crystal  space group  theory  result
hexagonal CuNd3SiS7  P6_3  r²SCAN+rVV10  volume 21.4 Å³/atom
κ-Co3AlC  Pm-3m  r2SCAN  formation energy -0.10 eV/atom
Zr6CuBi2  P-62m  r2SCAN  phonon-limited resistivity at 300 K 60.2 μΩ cm
(0001)-oriented rhombohedral As2Te2S surface  R-3m  r²SCAN+rVV10  surface energy 0.17 J/m2